Simulation summary

HgCaSe$_{2}$ (space group R-3m, #166) by MGGAC -> hole effective mass m$_{h}$* harmonically averaged over directions 0.464 m_0
Mg2Si2P3As (space group C2) by mTASK -> hole effective mass m$_{h}$* harmonically averaged over directions 0.401 m_0
BiLiTe$_{2}$ (space group R-3m, #166) by TASK -> hole effective mass m$_{h}$* harmonically averaged over directions 1.079 m_0
LaSeO3H (space group P21/m) by DFT (PBEsol) -> hole effective mass m$_{h}$* harmonically averaged over directions 0.898 m_0
NaAuPbTe2 (space group P2/c) by optB88-vdW -> hole effective mass m$_{h}$* harmonically averaged over directions 0.503 m_0
CaBa$_{4}$Te$_{5}$ (space group R-3m, #166) by DFT (PBEsol) -> hole effective mass m$_{h}$* harmonically averaged over directions 0.417 m_0, VRH shear modulus G 18.56 GPa, Young's modulus (Voigt–Reuss–Hill average) 47.00 GPa, single-crystal elastic constant C11 56.04 GPa, single-crystal elastic constant C12 18.31 GPa
HgBa$_{2}$O$_{3}$ (space group R-3m, #166) by r2SCAN meta-GGA -> hole effective mass m$_{h}$* harmonically averaged over directions 1.889 m_0
Ba2Ag2AsP (space group P-6m2) by r2SCAN meta-GGA -> hole effective mass m$_{h}$* harmonically averaged over directions 0.100 m_0
kesterite CdCu$_{2}$GeS$_{4}$ by DFT (PBEsol) -> hole effective mass m$_{h}$* harmonically averaged over directions 0.204 m_0
MgSrSe$_{4}$ (space group I222, #23) by r2SCAN+D3(BJ)-ATM -> hole effective mass m$_{h}$* harmonically averaged over directions 0.666 m_0
Zn$_{2}$SeTe (space group I-42d, #122) by r2SCAN meta-GGA -> hole effective mass m$_{h}$* harmonically averaged over directions 0.298 m_0, total-energy difference E − E_P3m1 -21.44 meV per atom
In6Al2P5As3 (space group Cm) by DFT (PBEsol) -> hole effective mass m$_{h}$* harmonically averaged over directions 0.132 m_0